Q: What does HSE06-D3(BJ) on r2SCAN+rVV10 geometries give for a bilayer of GaSe-type In2SSe (S-In-In-Se from the bottom) midway between AbbA BaaB and AbbA CbbC stacking (sites lettered from the bottom, anions in capitals) (remark: not checked against measurements)?
A: The electrostatic potential offset between vacuum plateaus (top minus bottom) is 355.3 mV.

Task: estimate the G0W0@ωB97X-D3(BJ)//ωB97X-D3(BJ) result for gaseous IrF2Cl2 (name: dichlorodifluoroiridium) (remark: not checked against measurements).
Answer: IE of occupied level 7, numbered from the top with degenerate levels merged 12.6 eV, IE of occupied level 8, numbered from the top with degenerate levels merged 13.0 eV, IE of occupied level 9, numbered from the top with degenerate levels merged 13.1 eV, IE of occupied level 10, numbered from the top with degenerate levels merged 13.3 eV, IE of occupied level 11, numbered from the top with degenerate levels merged 13.4 eV and IE of occupied level 12, numbered from the top with degenerate levels merged 14.8 eV

Q: What does r2SCAN ΔSCF on r2SCAN+rVV10 geometries give for a C atom (in C5H16NSi, which has no bond to the surface; bonded to 3 H and N; one of 2 alike) of reacted SiMe3(NMe2) (turned into C5H16NSi (with H from the slab, with no bond to the surface)) on GaAs(100)-(2×2), ending in As dimers with one H each (0.78 nm⁻² coverage) (remark: not checked against measurements; other products may be lower)?
A: The C 1s core-electron binding energy (CEBE) relative to that of C with 3 H and one N as bonded neighbours in the free Me3SiNMe2 molecule is 0.60 eV, the initial-state shift ΔE_init(C 1s) relative to C bonded to 3 H and N in a free Me3SiNMe2 molecule is 2.19 eV and the final-state contribution to the C 1s core-level shift relative to C bonded to 3 H and N in gas-phase SiMe3(NMe2) is -1.59 eV.

Task: estimate the optB88-vdW//rev-vdW-DF2 result for the Ni(CO)* ⟶ Ni* + CO* dissociation on the Al-terminated (100) facet of NiAl (remark: this method puts whole depositions too far uphill).
Answer: reaction energy for separately adsorbed reactants and products 0.16 eV

Task: estimate the r2SCAN+rVV10 result for a gain peak (mostly the symmetric C-H stretch of CH3 bonded to C) in the infrared difference spectrum (after less before, reacting groups only, field normal to the surface, 20 cm-1 line width) of the step O-SiMe3* + AlMe2(OiPr) → O-AlMe(OiPr)* + SiMe4 (earlier: SiMe3(NMe2) binds at O-H and loses NMe2 as HNMe2) on α-cristobalite SiO2(101) with 4.9 single silanols per nm² (1.6 nm² cell) (remark: not checked against measurements; the product may have lower forms).
Answer: infrared intensity per cell of a single line as high as the gain peak 7.2 km/mol

Q: What does RPBE ΔSCF on r2SCAN+rVV10 geometries give for a C atom (bonded to N and 3 C; one of 2 alike) of intact adsorbed W(NtBu)2(NMe2)2 on bare Cu(111) (coverage 0.67 per nm²) (remark: not checked against measurements)?
A: The core-level C 1s binding-energy shift (relative to C bonded to N and 3 C in gaseous W(NtBu)2(NMe2)2, after adding the adsorbate-free surface's work function) is -0.06 eV.

Q: What does r2SCAN give for the (v(Sc)–N(O)) defect complex in cubic Sc2O3 in No. 206 (charge -3, C1 symmetry, further mode above the host's phonon bands: the 2nd highest of 2 calculated, largest on an O with 3 Sc as neighbours) (remark: the defect has a further local mode, which wasn't calculated)?
A: The harmonic vibrational frequency is 730 cm-1.

Q: What does HISS give for Pb(Zr) in monoclinic ZrO2 (spin magnetic moments of 1 and 0 μB in charge states -1 and -2, respectively) (remark: one charge is never the lowest (negative U); such values missed their lab check)?
A: The Franck–Condon shift d_FC in charge state -1, from the geometry of charge state -2 is 1.11 eV, the Huang–Rhys S of the final charge state -1 after a vertical transition at the geometry of charge state -2 is 20, the accepting-mode phonon energy ħΩ for charge state -1, along the -1/-2 configuration coordinate is 51 meV, the Franck–Condon shift d_FC in charge state -2, from the geometry of charge state -1 is 1.15 eV, the Huang–Rhys S of the final charge state -2 after a vertical transition at the geometry of charge state -1 is 21 and the accepting-mode phonon energy ħΩ for charge state -2, along the -1/-2 configuration coordinate is 49 meV.

Q: What does binary-encounter-Bethe (BEB) theory on G0W0 levels//ωB97X-D3(BJ) give for gaseous WCl5(AsH3) (name: (arsine)pentachlorotungsten) (remark: not checked against measurements)?
A: The total ionisation cross section σ_ion for 70 eV electrons is 28.0 Å², the total ionisation cross section σ_ion for 100 eV electrons is 26.6 Å², the total ionisation cross section σ_ion for 200 eV electrons is 20.3 Å², the total ionisation cross section σ_ion for 500 eV electrons is 11.5 Å² and the total ionisation cross section σ_ion for 1000 eV electrons is 6.88 Å².

Q: What does r2SCAN-D4//ωB97X-D3(BJ) give for the isolated-molecule (gas-phase) reaction Al(CH3CH(CH3)O)(CH3)2 + CH3CH2OH → Al(CH3CH(CH3)O)(CH3CH2O)(CH3) + CH4 (remark: the same calculation in ωB97M-V missed its lab check on activation energies)?
A: The enthalpy of the singlet transition state relative to the separated reactants at 298 K is -35.5 kJ/mol.

Task: estimate the PBEsol result for the band of the wag of CH2 bonded to C and N (mixed with the umbrella of CH3 bonded to C; 2 modes per cell) at the reacting site before the step N-Hf(NH2)(NEtMe)2* + NH3 → N-Hf(NH2)2(NEtMe)* + HNEtMe (earlier: Hf(NEtMe)4 binds at N-H and loses NEtMe as HNEtMe, then NH3 replaces the grafted group's NEtMe with NH2, releasing HNEtMe) on β-Si3N4(0001) with NH2 and NH coverages of 6.0 and 6.0 nm⁻² (in-plane cell area of 1.5 nm²) (remark: not checked against measurements).
Answer: infrared intensity I_⊥ (per cell, field perpendicular to the surface plane) 1.7 km/mol

Q: What does PBEsol give for the Σ9 (221)[1-10] symmetric tilt grain boundary in fcc Au (T = 0 K, tension ⊥ GB, fixed transverse cell, 76-site bicrystal, min. width 5.8 Å, GB–GB distance 13 Å, E_cut = 450 eV) (remark: not checked against measurements; usually a few % past an instability)?
A: The theoretical tensile strength from the maximum of the normal stress–strain curve is 14.0 GPa.

Task: estimate the optB86b-vdW on r2SCAN geometries result for Au(Nb) in NbC in No. 225 (remark: not checked against measurements).
Answer: Au impurity formation energy, referenced to bulk Au and bulk Nb 6.73 eV

Q: What does rev-vdW-DF2//r2SCAN+rVV10 give for the etch step (*Si)(*SiF)2SiF + F2(g) → (*Si)(*SiF)SiF2 + *SiF2 (F2 breaking the Si-Si chain bond) on F-Si(110) surface with each top Si atom singly terminated (simulation cell of 1.25 nm²) (remark: r2SCAN+rVV10 missed its lab check on barriers; a lower path may exist; for an etchant aimed at that atom, though a free one may go elsewhere)?
A: The ΔE‡ relative to the adsorbed reactants is 0.08 eV, the E(TS) − E(separated reactants) is -0.03 eV and the overall activation energy (maximum energy increase from any state to any subsequent state) is 0.08 eV.

Q: What does r2SCAN give for a Ga atom (neighbours O at 1.88, 1.92, 1.93 and 1.98 Å; H at 1.66 Å; nearest metal Ga at 2.80 Å; 1.66 Å from the defect) at interstitial H (charge -1; as H on metal; nearest metals Ga at 1.7 Å, Ga at 1.9 Å, Ga at 2.7 Å, Ga at 3.3 Å and Ga at 3.4 Å) in amorphous Ga-Zn oxide (Ga:Zn = 5:1) (remark: such values missed their lab check; a learned potential made the glass; usually not the lowest form at this charge)?
A: The ⁷¹Ga quadrupole coupling constant (C_Q) is -16.6 MHz and the η_Q is 0.29.

Task: estimate the harmonic transition-state theory on r2SCAN+rVV10//rev-vdW-DF2 result for the reaction Ru(CH2CHCHCH2)(CO)3* → Ru(CH2CHCHCH)(CO)3* + H* on Ru(0001) precovered with 10.1 O per nm² (1.59 nm² cell) (remark: the same calculation in rev-vdW-DF2 missed its lab check on clean surfaces' barriers; a ligand is bound by another atom than usual; may be too fast, as any rise to the separated fragments isn't counted).
Answer: log10 of the rate constant of the forward reaction in s⁻¹ at 200 °C 3.6, log10 of the rate constant of the forward reaction in s⁻¹ at 300 °C 5.2 and log10 of the rate constant of the forward reaction in s⁻¹ at 400 °C 6.4

Task: estimate the harmonic transition-state theory on RPBE//rev-vdW-DF2 result for HCOOH* dissociating to HCO* + OH* on Ir(111) carrying 1.9 preadsorbed (Cp) per square nanometre (in-plane cell area 1.61 nm²) (remark: the layer has a lower arrangement that the search missed; any barrier to entering the layer is left out).
Answer: log10 of the reactive sticking probability at 300 °C, assuming no blocking by the layer -11.5

Task: estimate the DD-RSH-CAM result for interstitial Au in 3R-MoS2 in R3m (remark: a lower state may be missing; spin-orbit coupling matters here, and is left out; a less sure level; may be too deep; less sure for a partly filled d or f shell; this method missed its lab check).
Answer: charge-state transition level (+1/0) referenced to the VBM 1.11 eV and charge-state transition level (+1/0) under the CBM 0.21 eV

Q: What does RPBE give for Ru diffusion along the coincidence interface of Rh(111) with O-terminated α-quartz SiO2(0001) (matched at 13:4 surface cells, rotated by 13.9°, SiO2 strained by -1.5% and -1.5%) (remark: the same calculation in r2SCAN missed its lab check; an idealized interface; not relaxed in its magnetic state)?
A: The segregation energy relative to the most stable site in bulk Rh (negative = favourable) is -0.65 eV.

Task: estimate the ωB97M-V//ωB97X-D3(BJ) result for gaseous AlMe(hmds) (name: (bis(trimethylsilyl)amido)(methyl)aluminium) (remark: not checked against measurements).
Answer: adiabatic electron affinity E_ea 1.25 eV

Q: What does r2SCAN give for an O atom (bonded to 1 Ga and 3 Zn at 1.91 to 2.08 Å) in amorphous Ga-Zn oxide (Ga:Zn = 1:1) (defect-free, quenched sample 7) (remark: such values missed their lab check; a learned potential made the glass)?
A: The NQCC C_Q for ¹⁷O is 1.67 MHz and the η_Q is 0.82.

Q: What does r2SCAN+rVV10 give for an orthorhombic (Pca2_1) Hf0.5Zr0.5O2(001) ferroelectric capacitor with W(110) electrodes at zero bias (8 cation planes thick, ordered alloy, bcc W strained to fit the film, abrupt single-domain model, polarization counted from cubic fluorite, with 1/6 O removed for each outermost cation at its top interface, polarized away from the top interface) (remark: not checked against measurements)?
A: The internal electric field along the film normal (positive along the polarization) is 3.1 MV/cm.

Task: estimate the r2SCAN on HSE06 geometries result for the (Ga(Al)–Ca(Al)) defect complex in AlN (charge +1, spin 1, about C1 symmetry, nucleus: Al with 4 N at 1.85 to 1.91 Å, 3.93 Å from the atom with the most spin) (remark: the isotropic part lacks core polarization).
Answer: isotropic component of the aluminum-27 hyperfine interaction -13.2 MHz and ²⁷Al anisotropic hyperfine constant b (A∥ = a + 2b) 0.28 MHz

Q: What does PBEsol (partly with r2SCAN force constants) + T-matrix and Boltzmann transport give for W(Ga) in corundum-type Ga2O3 (+3 charge state, 1 × 10²⁰ defects per cm³, excluding phonon scattering by free carriers) (remark: the same calculation in r2SCAN missed its lab check on dopants that give free carriers; the defect's scattering is probably a little low)?
A: The average defect scattering rate of 1.5 THz phonons from the force-constant difference alone is 5.0 ns⁻¹, the average defect scattering rate of 2 THz phonons from the force-constant difference alone is 21 ns⁻¹, the average defect scattering rate of 3 THz phonons from the force-constant difference alone is 170 ns⁻¹, the average defect scattering rate of 4 THz phonons from the force-constant difference alone is 120 ns⁻¹, the average defect scattering rate of 6 THz phonons from the force-constant difference alone is 130 ns⁻¹ and the average defect scattering rate of 8 THz phonons from the force-constant difference alone is 140 ns⁻¹.

Task: estimate the BEEF-vdW on rev-vdW-DF2 geometries result for an ordered monolayer of the alcohol C18H38O (R-OH → RO* + ½ H2, R = octadecyl) on unfunctionalized TiN(100) (remark: not checked against measurements; a small difference, which magnifies errors).
Answer: incremental reaction energy per added molecule (3.20 → 3.74 nm⁻², negative if exothermic) -2.8 eV and incremental reaction energy per added molecule (3.74 → 4.48 nm⁻², negative if exothermic) -2.5 eV

Q: What does harmonic transition-state theory on RPBE//rev-vdW-DF2 give for SiH3N(CH3)2(ads) → SiH2N(CH3)2(ads) + H(ads) on Si-terminated CoSi2(111), acac-precovered at 3.4 nm⁻² (1.49 nm² cell, acac: acetylacetonate) (remark: the surface itself rearranges; the layer rearranges into a lower form than its reference; an adsorbed state may be short-lived; it may split as it lands; the layer has a lower arrangement that the search missed; counts from the reactant's rearranged layer; the top may be too high, as its layer is in a higher form than the reactant's; may be too fast, as any rise to the separated fragments isn't counted; the reactant is unbound in this method, so this means little)?
A: The log10 of the rate constant of the forward reaction in s⁻¹ at 200 °C is -22.0, the log10 of the rate constant of the forward reaction in s⁻¹ at 300 °C is -16.6 and the log10 of the rate constant of the forward reaction in s⁻¹ at 400 °C is -12.7.

Task: estimate the harmonic transition-state theory on optB88-vdW//rev-vdW-DF2 result for the reaction Ir(CH2CHCH2)* → Ir* + CH2CHCH2* on Si-terminated IrSi(011) (axes b < a < c) precovered with 15.3 Si per nm² (in-plane cell area 1.57 nm²) (remark: the same calculation in rev-vdW-DF2 missed its lab check on clean surfaces' barriers; the surface itself rearranges; an adsorbed state may be short-lived; the layer is metastable; no saddle was found on the path).
Answer: log10 of the rate constant of the forward reaction in s⁻¹ at 200 °C 9.3, log10 of the rate constant of the forward reaction in s⁻¹ at 300 °C 10.3, log10 of the rate constant of the forward reaction in s⁻¹ at 400 °C 11.0 and 300 °C reverse rate constant per site at unit coverages, log10(k/s⁻¹) 12.5

Q: What does rev-vdW-DF2 on r2SCAN+rVV10 geometries give for the reaction In-O + NH3 → In-NH2 + H-O of one molecule with one In-O bond in glassy In2O3 (one typical site with d(In–O) = 2.16 Å, CN(attacked In) = 6 O, CN(leaving O) = 4 In, ∠In–O–In = 100°, 110° and 127° to this bond) (remark: not checked against measurements; a learned potential made the glass; other bonds change too; the search is unsure in glasses with a metal)?
A: The insertion energy of the intact molecule from the gas phase to a site beside the bond in the empty glass is 2.49 eV.

Task: estimate the ωB97M-V//ωB97X-D3(BJ) result for the gas-phase ion-pair formation e⁻ + Co(CO)(NO)(thf) → Co(NO)(thf)⁻ (as loosely held pieces) + CO⁺ + e⁻ (thf: tetrahydrofuran) (remark: not checked against measurements; spin-contaminated).
Answer: thermodynamic threshold (T = 0 K) 15.23 eV

Task: estimate the ωB97M-V/C-PCM//B3LYP-D4 result for Zr(OH)3–OZr(OH)3 + H3O⁺(aq) (Zr–O acid hydrolysis, ZrO2 cluster model) (microsolvated by 3 additional H2O, c(etchant) = 1 mol/L, bond hydrolysis) (remark: this method missed its lab check; the metal has fewer neighbors than in many solids, so may react far more easily than its film; the metal may hold too few waters; ωB97M-V's barriers on metals are below measured ones; forms with a further bridge, which can be much lower, were left out).
Answer: Δ‡G at 25 °C (greatest increase from the reactants or any preceding local minimum) 58.9 kJ/mol and log10 of the Eyring rate constant per bond (s⁻¹) at 25 °C and 1 M etchant 2.5

Q: What does optB86b-vdW give for a sliding vdW homobilayer of GaS (0° twist, initial stacking AbbA BccB, final stacking AbbA CaaC) (anion sites in capitals, lowest plane first, at a biaxial strain of +2%) (remark: not checked against measurements; this method probably binds layers somewhat too strongly)?
A: The interlayer E_bind is 18.94 meV/Å², the interlayer sliding barrier is 15.36 meV per unit cell and the barrier height per unit area along the sliding path is 1.321 meV/Å².

Task: estimate the r2SCAN-D4/SMD//B3LYP-D4 result for the wet-etch step in which aqueous HF2⁻ breaks the Ge-Si bond of the SiGe cluster model GeH2(SiH3)-SiH3 (2 more waters included explicitly, 1 mol dm⁻³ etchant, proceeds directly with no adduct) (remark: this method missed its lab check; the change with temperature is unreliable; ωB97M-V's barriers for Ge and SiGe are far above those from measured etch rates).
Answer: log10 of the Eyring rate constant per bond (s⁻¹) at 80 °C and 1 M etchant -11.1